Calculated properties

Compound; System; Theory; Remark; Result
hydroxylated (-111) surface of monoclinic HfO2 with 2.3 terminal and 2.3 bridging OH groups per nm²; "surface Hf atom (bonded to 6 O, and to O of the adsorbate; 1.6 Å below the adsorbate-free surface's top heavy atom) beside the adsorbed product of the step O-SiMe2(NMe2)* + H2O → O-SiMe2(OH)* + HNMe2 (earlier: SiMe2(NMe2)2 binds at O-H and loses NMe2 as HNMe2), coverage 0.76 × 10¹⁴ cm⁻²"; PBEsol ΔSCF on r2SCAN+rVV10 geometries; "its lab check passed, but had no case like this; its calibration, in a metal, may not carry over; the product may have lower forms; less sure for a transition metal in a compound"; Hf 4f7/2 core-level binding energy (CLBE, from the surface's pre-adsorption vacuum level, aligned to one measured peak) 21.20 eV
amorphous SiO2 with 4.1 OH groups/nm²; Hf atom (bonded to 4 Br, and to 2 O of the surface) of intact adsorbed HfBr4, coverage 0.69 × 10¹⁴ cm⁻²; PBEsol ΔSCF on r2SCAN+rVV10 geometries; "its lab check passed, but had no case like this; one small patch, and a learned potential made the glass; the surface is metastable, as it has a lower form; its calibration, in a metal, may not carry over; less sure for a transition metal in a compound"; Hf 4f7/2 core-level binding energy (CLBE, from the surface's pre-adsorption vacuum level, aligned to one measured peak) 22.44 eV
clean (110) surface of tungsten; "Hf atom (in C8H23HfN4; bonded to 4 N) of reacted Hf(NMe2)4 (split into C8H23HfN4 (on W) and H (on W)), coverage 0.88 × 10¹⁴ cm⁻²"; r2SCAN ΔSCF on r2SCAN+rVV10 geometries; "its lab check passed, but had no case like this; its calibration, in a metal, may not carry over; other products may be lower; less sure for a transition metal in a compound"; Hf 4f7/2 core-level binding energy relative to E_F (calibrated against one experimental peak) 15.16 eV
bare anatase-phase TiO2 (101) substrate; "Hf atom (in Cl3Hf; bonded to 3 Cl, and to 3 O of the surface) of the adsorbed product of the step HfCl4 → HfCl3* + Cl*, coverage 0.86 × 10¹⁴ cm⁻²"; PBEsol ΔSCF on r2SCAN+rVV10 geometries; "its lab check passed, but had no case like this; its calibration, in a metal, may not carry over; the product may have lower forms; less sure for a transition metal in a compound"; Hf 4f7/2 core-level binding energy (CLBE, from the surface's pre-adsorption vacuum level, aligned to one measured peak) 22.07 eV
(111) surface of TiN with a full oxygen overlayer where the next nitrogen layer would lie and hydrogen on every third oxygen atom; Hf atom (bonded to 4 F, and to O of the surface) of intact adsorbed HfF4, coverage 1.08 × 10¹⁴ cm⁻²; RPBE ΔSCF on r2SCAN+rVV10 geometries; "its lab check passed, but had no case like this; an idealized termination; its calibration, in a metal, may not carry over; less sure for a transition metal in a compound"; Hf 4f7/2 core-level binding energy relative to E_F (calibrated against one experimental peak) 17.33 eV
α-Al2O3 (0001) (hydroxylated, bridging OH: 15.3 nm⁻²); Hf atom (bonded to 4 Br, and to 3 O of the surface) of intact adsorbed HfBr4, coverage 0.73 × 10¹⁴ cm⁻²; r2SCAN ΔSCF on r2SCAN+rVV10 geometries; "its lab check passed, but had no case like this; its calibration, in a metal, may not carry over; less sure for a transition metal in a compound"; Hf 4f7/2 core-level binding energy (CLBE, from the surface's pre-adsorption vacuum level, aligned to one measured peak) 21.32 eV
bare GaAs(110); "Hf atom (in C6H18HfN3; bonded to 3 N, and to 2 As of the surface) of the adsorbed product of the step Hf(NMe2)4 → Hf(NMe2)3* + NMe2*, coverage 0.74 per nm²"; HSE06 ΔSCF on r2SCAN+rVV10 geometries; "its lab check passed, but had no case like this; its calibration, in a metal, may not carry over; the product may have lower forms; less sure, as electrons probably drifted into a level that the hole pulls down; less sure for a transition metal in a compound"; Hf 4f7/2 core-level binding energy (CLBE, from the surface's pre-adsorption vacuum level, aligned to one measured peak) 20.86 eV
2×1-reconstructed Si(100) slab with both atoms of every dimer singly F-terminated; Hf atom (bonded to 4 Cl, and to F of the surface) of intact adsorbed HfCl4, coverage 0.85 × 10¹⁴ cm⁻²; HSE06 ΔSCF on r2SCAN+rVV10 geometries; "its lab check passed, but had no case like this; its calibration, in a metal, may not carry over; at best metastable, as a reacted form is lower; less sure, as electrons probably drifted into a level that the hole pulls down; less sure for a transition metal in a compound"; Hf 4f7/2 core-level binding energy (CLBE, from the surface's pre-adsorption vacuum level, aligned to one measured peak) 23.38 eV
β-Si3N4(0001) with 6.0 OH and 6.0 NH per nm²; Hf atom (bonded to 4 Cl, and to O of the surface) of intact adsorbed HfCl4, coverage 0.67 per nm²; HSE06 ΔSCF on r2SCAN+rVV10 geometries; "its lab check passed, but had no case like this; the surface is metastable, as it has a lower form; its calibration, in a metal, may not carry over; a bond of the surface opens; less sure for a transition metal in a compound"; Hf 4f7/2 core-level binding energy (CLBE, from the surface's pre-adsorption vacuum level, aligned to one measured peak) 22.88 eV